First-principles data

Ga [Cmce] | PBE | DOS within ~0.2 eV of EF 0.216 states/eV per atom
PbS [P63/mmc] | WC | harmonic mean of the directional hole effective masses 0.277 m0 [measured: PbS (halite, Fm-3m): hole mass 0.1 m_e (density-of-states)]
C2HgPbTi4 [P-6m2] | PBEsol | DOS within ~0.2 eV of EF 0.407 states/eV per atom
hexagonal GeSb4Te7 | rVV10 | V/N 33 Å³/atom